1. gas-phase dissociation Mo(NtBu)2Br2⁻ → Mo(NtBu)Br2 + NtBu⁻: ωB97M-V//ωB97X-D3(BJ) (remark: not checked against measurements; the double hybrid and the other functionals disagree) fragmentation energy at 0 K 5.84 eV